Computed values

Task: estimate the DD-RSH-CAM + a hydrogenic model with r2SCAN's band mass result for Cl at the O position (Cl_O) in rhombohedral LaAlO3 (No. 167) (remark: r2SCAN misplaces the host's 4f levels; the host's gap may be too wide; this method missed its lab check).
Answer: (+/0) CTL above the VBM 6.37 eV and (+/0) CTL below the CBM 0.01 eV